Calculated properties

Ca5 In2 (C2/c), neutral v_Ca (13-fold site), 28-atom cell / r²SCAN / density of states N(E) averaged over approximately EF ± 0.4 eV 0.727 states/eV per atom
Cr4 Mo1 Sc1 (F-43m), Co_Cr, 25% Co / r²SCAN / density of states N(E) averaged over approximately EF ± 0.4 eV 1.148 states/eV per atom
C4 Hf3 Mo3 Nb2 (P3m1), Re_Mo (site 2 of 3), 1 in 12 / r²SCAN (remark: doubtful: the cells may differ in a second way, such as a distortion that only some of them made, so their differences needn't come from the stated change) / density of states N(E) averaged over approximately EF ± 0.4 eV 0.635 states/eV per atom
Al6 Ga1 In1 Rh8 (I4/mmm) / r²SCAN / density of states N(E) averaged over approximately EF ± 0.4 eV 0.351 states/eV per atom / formation energy referenced to the P4/mmm phases of Rh4GaAl3 and Rh4InAl3 3.852 meV atom⁻¹
ordered Sn0.25Ge0.75 (C2) / BEEF-vdW / density of states N(E) averaged over approximately EF ± 0.4 eV 0.053 states/eV per atom
As1 Au4 Ba2 P3 Sr2 (C2) / HSE / density of states N(E) averaged over approximately EF ± 0.4 eV 0.124 states/eV per atom / formation energy referenced to the I-4m2 phases of BaSrAu2P2 and BaSrAu2As2 2.032 meV atom⁻¹
Ag1 Ga1 Sr2 (P21/m), neutral v_Ga, 32-atom cell / GGA-PBEsol / density of states N(E) averaged over approximately EF ± 0.4 eV 0.745 states/eV per atom
Ni2 Si3 Ti3 (Cmcm), neutral v_Ti (15-fold site), 48-atom cell / vdW-DF2 / density of states N(E) averaged over approximately EF ± 0.4 eV 0.685 states/eV per atom
Co5 Rh3 Ru2 (P3m1) / r²SCAN / density of states N(E) averaged over approximately EF ± 0.4 eV 0.978 states/eV per atom / spin polarization near EF -24.80 % / largest local magnetic moment (spin contribution) 2.064 μB
Li1 S2 Sn1 (R-3m), neutral Li_i, 28-atom cell / HSE (remark: doubtful: the cells may differ in a second way, such as a distortion that only some of them made, so their differences needn't come from the stated change) / density of states N(E) averaged over approximately EF ± 0.4 eV 0.061 states/eV per atom
Ti2NbMo5 (I4/mmm), Zr substituting for Nb, 1 in 4 / GGA-PBEsol / density of states N(E) averaged over approximately EF ± 0.4 eV 1.004 states/eV per atom
In2 Ir1 Zn1 (P63/mmc), neutral v_In, 32-atom cell / BEEF-vdW / density of states N(E) averaged over approximately EF ± 0.4 eV 0.317 states/eV per atom
zeta′-Au5Sn, W_Au (next to 9 Au and 3 Sn), 1 in 20 / optB88-vdW / density of states N(E) averaged over approximately EF ± 0.4 eV 0.386 states/eV per atom
As1 Ga5 N4 (R3m), neutral v_Ga (site 5 of 5), 30-atom cell / r²SCAN / density of states N(E) averaged over approximately EF ± 0.4 eV 0.175 states/eV per atom
Ga3 Ir2 Sc3 (P31m), La_Sc, 1 in 9 / r²SCAN / density of states N(E) averaged over approximately EF ± 0.4 eV 0.483 states/eV per atom
In2 Pd3 Sc1 (P4/mmm) / LAK / density of states N(E) averaged over approximately EF ± 0.4 eV 0.415 states/eV per atom
Mo2 Si1 (I4/mcm), neutral v_Mo, 24-atom cell / GGA-PBEsol / density of states N(E) averaged over approximately EF ± 0.4 eV 0.715 states/eV per atom
Ga1 In2 Zr1 (P4/mmm), neutral v_In, 32-atom cell / HSE / density of states N(E) averaged over approximately EF ± 0.4 eV 0.395 states/eV per atom
Ir3 Rh1 Sr2 (R-3m), Na_Sr, 1 in 8 / PBEsol+U / density of states N(E) averaged over approximately EF ± 0.4 eV 1.032 states/eV per atom
Ag2 Ba1 Ga1 Ge1 (P4/nmm), neutral v_Ga, 30-atom cell / GGA-PBEsol / density of states N(E) averaged over approximately EF ± 0.4 eV 0.563 states/eV per atom
Ag1 Pt3 Sc4 (R-3m), neutral H_i, 32-atom cell / HSE / density of states N(E) averaged over approximately EF ± 0.4 eV 0.463 states/eV per atom
antiperovskite Co3PdN, neutral v_Pd, 40-atom cell / r²SCAN / density of states N(E) averaged over approximately EF ± 0.4 eV 0.588 states/eV per atom / spin polarization near EF -73.57 % / total spin moment ms of the cell 45.06 μB / largest local magnetic moment (spin contribution) 1.824 μB
Ti3Ru4Al (Pmmm), Pt substituting for Ru (next to 4 Al and 4 Ti), 1 in 16 / vdW-DF3-opt2 / density of states N(E) averaged over approximately EF ± 0.4 eV 0.287 states/eV per atom
Ni1 Rh1 Sc1 Y1 (F-43m), neutral Rh_Y, 32-atom cell / GGA-PBEsol / density of states N(E) averaged over approximately EF ± 0.4 eV 0.635 states/eV per atom
In3 Ni2 (P-3m1), Cu_Ni, 1 in 12 / r²SCAN / density of states N(E) averaged over approximately EF ± 0.4 eV 0.317 states/eV per atom
Cu5Ge (C2/m) / DFT-LDA / density of states N(E) averaged over approximately EF ± 0.4 eV 0.298 states/eV per atom
Ni3 Pt4 Si8 Ti1 (Pm), neutral Ti_Ni (site 2 of 3), 32-atom cell / r²SCAN / density of states N(E) averaged over approximately EF ± 0.4 eV 0.396 states/eV per atom
fluorite-type PtIn2, Ru_Pt, 1 in 8 / GGA-PBEsol / density of states N(E) averaged over approximately EF ± 0.4 eV 0.424 states/eV per atom
Ba1 Ni2 O7 Sn2 (I4/mmm), F_O (6-fold site), 1 in 14 / GGA-PBEsol (remark: not the ground state; doubtful: the moment doesn't fit the electron count, so bands are partly filled on this k-mesh) / density of states N(E) averaged over approximately EF ± 0.4 eV 0.207 states/eV per atom / spin polarization near EF -66.16 % / total spin moment ms of the cell 7.35 μB / largest local magnetic moment (spin contribution) 1.481 μB
Heusler FeCo2Ge (Fm-3m), Mg substituting for Co, 6.25% Mg / GGA-PBEsol / density of states N(E) averaged over approximately EF ± 0.4 eV 1.028 states/eV per atom / spin polarization near EF -63.87 % / total spin moment ms of the cell 41.72 μB / largest local magnetic moment (spin contribution) 2.815 μB
C5 Ge2 Si7 (I-4m2), Bi_Si (site 4 of 4), 7.14% Bi / r²SCAN / density of states N(E) averaged over approximately EF ± 0.4 eV 0.184 states/eV per atom
Al2 Cu1 Zr1 (P4/mmm), neutral Zr_Cu, 32-atom cell / SG4 / density of states N(E) averaged over approximately EF ± 0.4 eV 0.389 states/eV per atom